DFT results

Within r2SCAN+rVV10, KYCuS3 (P21/m) is found to have a formation energy of -1.5 eV/atom. Within r2SCAN meta-GGA, SrAu6Zn3 (P21/c) is found to have a volume of 19 Å³/atom. Within r2SCAN + SOC, RaSrZrSnO6 (F-43m) is found to have a valence split off energy of 0.018 eV, a valence spin splitting of 0.00 meV and a conduction spin splitting of 0.00 meV. Within r2SCAN+U shifted to the HSE06 gap, PbIn2CrF8 (P-1) is found to have a refractive index at 589 nm (at 37° from a) of 1.71, a refractive index at 589 nm (at 39° from b) of 1.73 and a refractive index at 589 nm (along c) of 1.91. hexagonal YbCu5 was studied in r2SCAN meta-GGA, where its interband ε2 (0.5 eV) equals 133, its interband ε2 (0.75 eV) equals 57, its interband ε2 (1 eV) equals 31, its interband ε2 (1.25 eV) equals 24, its interband ε2 (1.5 eV) equals 16 and its interband ε2 (2 eV) equals 9.7. YPdAs2 (I4/mmm) was studied in r2SCAN meta-GGA, where its field gradient Vzz (Y) equals -0.36 ×10²¹ V/m² and its field gradient's asymmetry (Y) equals 0.00. Within r2SCAN meta-GGA, NbNi4Ga (C2/m) is found to have a states at the Fermi level of 0.67 per eV per atom. Within r2SCAN meta-GGA, ScTiPt6 (P4/mmm) is found to have a shear modulus of 109 GPa, a Young's modulus of 284 GPa, a Poisson ratio of 0.30, a density of 17 g/cm³, a hydrostatic bulk modulus of 238 GPa and a universal anisotropy index of 0.30.